r2SCAN+U gives Ba3La2Cr2Ti3O15 [Cmmm] a me* along c of 0.72 m0 and an electron mass parallel to the a-axis of 9.3 m0.

DFT-r2SCAN gives CaNH [Pnma] a me* along c of 0.31 m0, an electron effective mass along b of 0.38 m0 and an electron mass parallel to the a-axis of 0.50 m0.

r2SCAN+rVV10 predicts that TlYIn2Br6 [R3] has an in-plane electron effective mass m*ab of 1.7 m0 and a me* along c of 0.85 m0.

r2SCAN+rVV10 predicts that Na3GaSe3 [P2_1/c] has an electron effective mass along b of 0.25 m0, an electron effective mass at 23° from the a axis of 0.25 m0 and an effective mass of electrons at an angle of 23° to the normal of the ab plane of 0.28 m0.

r2SCAN+U gives Sr3YCr2O8 [P1] an effective mass of electrons in the [1−10] direction of 0.92 m0.

DFT-r2SCAN predicts that NaAlH2 [Pm] has a CB effective mass me* at 11° from the a* direction of 0.38 m0, an electron effective mass along b of 0.58 m0 and an electron m* at 11° relative to the c axis of 0.86 m0.

r2SCAN+U gives CoGaTeO6 [C2/c] an electron mass parallel to the a-axis of 5.1 m0 and an electron effective mass along b of 6.1 m0.

DFT-r2SCAN predicts that Y2Si(PO4)2(P2O7) [P2_12_12] has an electron effective mass along b of 0.54 m0, an electron mass parallel to the a-axis of 0.57 m0 and a me* along c of 0.58 m0.

r2SCAN+rVV10 predicts that C6H6IKO4S [P2_1/c] has a me* along c of 3.3 m0 and an electron effective mass along b of 5.2 m0.

DFT-r2SCAN gives LiBaScSe3 [Cmcm] an electron mass parallel to the a-axis of 0.34 m0, an electron effective mass along b of 0.82 m0 and a me* along c of 1.0 m0.

r2SCAN+rVV10 predicts that KAcZnS3 [P2_1/m] has an electron effective mass along b of 0.27 m0, a CB effective mass me* at 19° from the a* direction of 0.65 m0 and an electron m* at 19° relative to the c axis of 1.4 m0.

r2SCAN+U predicts that SrFeF6 [P-1] has a me* (9° from [110]) of 1.3 m0, a me* (16° from [1−11]) of 6.0 m0 and a me* (7° from [1−1−1]) of 24 m0.

DFT-r2SCAN predicts that Ra2CaPuO6 [C2/m] has an electron mass parallel to the a-axis of 26 m0 and an electron effective mass along b of 46 m0.

DFT-r2SCAN predicts that Ag2ZnGeSe4 [I-4] has an in-plane electron effective mass m*ab of 0.11 m0 and a me* along c of 0.098 m0.

DFT-r2SCAN predicts that SrHfO3 [P4mm] has an in-plane electron effective mass m*ab of 0.54 m0 and a me* along c of 0.72 m0.

DFT-r2SCAN gives BaScIO6 [P312] an in-plane electron effective mass m*ab of 0.66 m0 and a me* along c of 0.90 m0.

DFT-r2SCAN predicts that CsKMo3O10 [P-1] has an electron effective mass at 12° from the a axis of 9.2 m0 and an electron m* at 15° relative to the c axis of 16 m0.

DFT-r2SCAN gives KClO3 phase II [R3m] an in-plane electron effective mass m*ab of 1.4 m0 and a me* along c of 1.1 m0.

r2SCAN+rVV10 predicts that InPuBr4 [C2/c] has an electron m* at 2° relative to the c axis of 8.9 m0.

r2SCAN+U predicts that doubly ordered perovskite NaYNiWO6 has an electron effective mass along b of 4.2 m0 and a me* (14° from [101]) of 47 m0.

r2SCAN+rVV10 gives NaBiH2F8 [P-1] a me* along c of 2.2 m0 and a me* perpendicular to that axis of 1.4 m0.

DFT-r2SCAN predicts that BaLu6Ge7O24 [P21/m] has a CB effective mass me* at 4° from the a* direction of 0.42 m0, an electron effective mass along b of 0.43 m0 and an electron m* at 4° relative to the c axis of 0.46 m0.

r2SCAN+rVV10 gives C11H9FN2O5 [P-1] a me* (3° from [01−1]) of 2.3 m0, a me* (9° from [011]) of 10 m0 and a CB effective mass me* at 2° from the a* direction of 39 m0.

r2SCAN+U predicts that AuCr(SO4)2 [C2/m] has a me* (3° from [101]) of 4.8 m0, an electron effective mass along b of 6.7 m0 and a me* (5° from [10−1]) of 20 m0.